DFT results

Calculations on a Ga atom (bonded to 4 O at 1.82 to 1.88 Å) (the lower in coupling of 2 such) in non-crystalline In–Ga–Zn oxide with [In]:[Ga]:[Zn] = 1:4:1 (defect-free, quenched sample 5) with r2SCAN with semicore states (remark: such values missed their lab check; a learned potential made the glass) yield a ⁷¹Ga quadrupolar coupling constant C_Q of -9.9 MHz.
Calculations on a Ga atom (bonded to 4 O; 3.87 Å from the defect) at interstitial H (charge -1; as a hydroxyl; nearest metals Ga at 2.4 Å, In at 2.8 Å, Ga at 2.9 Å, Ga at 3.1 Å and Ga at 3.4 Å) in a-InGaO (In:Ga = 1:2) with r2SCAN (remark: such values missed their lab check; a learned potential made the glass; metals trap two of the electrons, and in HSE06 such forms are almost never as stable as charge +1) yield a ⁷¹Ga quadrupolar coupling constant C_Q of -31.0 MHz and an electric field gradient asymmetry parameter of 0.79.